DFT results

Calculations on a single chlorine atom substituted into the palladium lattice 2.3 Å beneath the (111) face with rev-vdW-DF2 (remark: this method missed its lab check on pure metals) yield a substitution energy (Cl taken from gaseous HCl minus ½ H2, Pd returned to solid Pd) of 2.04 eV and a segregation energy (from the like site 4.5 Å deep, negative if this site is favored) of -0.01 eV.
With RPBE on r²SCAN+rVV10 geometries, we obtain for a shorted FeCAP made of (111)-oriented Pca21 Hf$_{0.5}$Zr$_{0.5}$O$_2$ and Ru(0001) electrodes (6 cation planes thick, ordered alloy, hcp Ru strained to fit the film, abrupt single-domain model, polarization counted from cubic fluorite, with 1/4 O added for each outermost cation at its top interface, polarized toward the top interface) (remark: not checked against measurements; includes any change in the interface's reconstruction) an energy change from the stoichiometric interface (relative to O2 at 0 K, uncorrected) of -2.70 eV per O added.
Calculations on the initial uptake of HfCl4 after the inhibitor 1,3-dimethylimidazol-2-ylidene (100 Pa; a layer with a one-molecule gap in each cell wherever it stays, which leaves SiO2 with none) on clean W(110) vs. amorphous SiO$_2$ with 4.1 OH/nm² (precursor at 10 Pa) with transition-state theory on optB88-vdW//r²SCAN+rVV10 (no better than guessing on published processes) (remark: r2SCAN+rVV10 missed its lab check on sticking probabilities; first steps on ideal surfaces, not a film's selectivity; one patch of a glass that a learned potential made; the slab has a lower form; this approach missed its lab check on selectivity; uptake on SiO2 may be too high; uptake on W(110) may be too high) yield a log10 of the uptake rate on W(110) over that on SiO2 (150 °C) of 0.0, a log10 of the uptake rate on W(110) over that on SiO2 (250 °C) of 0.0 and a log10 of the uptake rate on W(110) over that on SiO2 (350 °C) of -0.5.
Calculations on the reaction TiBr4 → TiBr3* + Br* on Ru (0001), bare (1.01 nm² cell) with r²SCAN+rVV10 (remark: not checked against measurements; other bonds change too) yield a reaction energy (from the separated reactants to the adsorbed products) of -4.65 eV.
With transition-state theory on ωB97M-V//r²SCAN+rVV10, we obtain for TiCl4 adsorbed on amorphous TiO$_2$ surface with an OH density of 4.1 nm⁻² (1.46 nm² cell, gas at 10 Pa) (remark: not checked against measurements; one patch of a glass that a learned potential made; the adsorbed molecule has a nearly broken bond) a log10 of the equilibrium fractional coverage by the intact molecule, ignoring reactions (250 °C) of -0.1.
Calculations on the reaction Mo(N(CH3)2)4* → Mo(N(CH3)2)3* + N(CH3)2* on Mo(110) precovered with 3.4 C2H5 per nm² (1.75 nm² cell) with RPBE//rev-vdW-DF2 yield an energy of the transition state relative to the gas-phase reactant of 2.11 eV and an energy of the transition state less that on the clean surface, both relative to the gas of 2.63 eV.
With RPBE ΔSCF on r²SCAN+rVV10 geometries, we obtain for a C atom (in CO; bonded to O, and to Al of the surface) of the adsorbed product of the step Ru(dmbd)(CO)3 → Ru(dmbd)(CO)2* + CO* (dmbd = 2,3-dimethylbutadiene) on bare (111)-oriented aluminum surface (coverage 0.91 per nm²) (remark: its lab check passed, but had no case like this; the product may have lower forms) a core-level C 1s binding energy (from the Fermi level, calibrated to one measured line) of 285.52 eV.
With optB88-vdW//rev-vdW-DF2, we obtain for the reaction Ni(CH2CHCH2)* → Ni(CH2CCH2)* + H* on Si-terminated NiSi2(111) (remark: this method puts whole depositions too far uphill) a reaction energy (each species adsorbed separately) of 0.77 eV.